crystal & space group & case & theory & remark & result \\
\hline
IrO$_{4}$Ti & Cmmm & -1% [001] uniaxial strain & MACE-MPA-0 (machine-learned potential) & - & energy relative to the unstrained cell 0.793 meV/atom; uniaxial stress, positive in tension -2.191 GPa \\
AlCu & P21/m & -1% biaxial strain in the (010) plane & DFT-PBEsol & doubtful & energy relative to the unstrained cell 1.973 meV/atom \\
Mo$_{3}$S$_{8}$W & Imm2 & -1% equibiaxial strain in (010) & GFN1-xTB (tight binding) & doubtful: it relaxed to a cell whose proportions differ from the given one's by over 8% & energy relative to the unstrained cell 2.204 meV/atom; mean in-plane stress, positive in tension -2.063 GPa \\
H$_{4}$KN$_{2}$Rb & Pm & -0.75% [100] uniaxial strain & PET-OMAD-S (machine-learned potential) & - & energy relative to the unstrained cell 0.053 meV/atom; uniaxial stress, positive in tension -0.166 GPa \\
Ba2CuO2Cl & R-3m & +2% biaxial strain in the (0001) plane, other dimensions held & PET-OMat-S (machine-learned potential) & - & energy relative to the unstrained cell 6.392 meV/atom; mean in-plane stress, positive in tension 1.881 GPa \\
HfZr2Ta3N6 & Pmm2 & +1% biaxial strain in the (010) plane, other dimensions held & PET-MAD-S 1.6 (machine-learned potential) & - & energy relative to the unstrained cell 4.303 meV/atom; mean in-plane stress, positive in tension 5.946 GPa \\
monoclinic tungsten trioxide & P2$_{1}$/c & -1.6% equibiaxial strain in (001) & DFT-PBEsol & - & energy relative to the unstrained cell 1.728 meV/atom; mean in-plane stress, positive in tension -1.168 GPa \\
copper thiophosphate & Pm & (001) in-plane biaxial strain of +1.6%, no out-of-plane cell relaxation & PET-OMAD-S (machine-learned potential) & - & energy relative to the unstrained cell 5.507 meV/atom; mean in-plane stress, positive in tension 3.052 GPa \\
C$_{2}$SiTi & P3m1 & +1% equibiaxial strain in (0001) & DFT (LDA) & - & energy relative to the unstrained cell 2.801 meV/atom; mean in-plane stress, positive in tension 3.898 GPa \\
Mo$_{3}$S$_{4}$Te$_{2}$ & - & 2D form, uniaxially strained by +1.6% along a shortest lattice vector, transverse dimensions unchanged & MACE-MPA-0 (machine-learned potential) & - & energy relative to the unstrained cell 2.590 meV/atom; uniaxial stress, positive in tension 1.611 N/m \\
N$_{5}$Nb$_{2}$Ta$_{2}$Ti & C2/m & +0.5% equibiaxial strain in (001) & SevenNet-l3i5 (machine-learned potential) & - & energy relative to the unstrained cell 0.696 meV/atom; mean in-plane stress, positive in tension 2.105 GPa \\
NbO$_{6}$Ta$_{2}$ & P$\bar{3}$m1 & (0001) in-plane biaxial strain of +2.4%, no out-of-plane cell relaxation & CHGNet 0.3.0 (machine-learned potential) & - & energy relative to the unstrained cell 23.45 meV/atom; mean in-plane stress, positive in tension 13.32 GPa \\